Computed values

Q: What does PBEsol give for phosphorus at the Σ5 (310)[001] symmetric tilt grain boundary in fcc rhodium (one solute per 0.91 nm² of boundary area) (remark: the same calculation in r2SCAN missed its lab check)?
A: The solute segregation energy to the lowest-energy site from a substitutional site in bulk Rh (negative if bound) is -1.77 eV.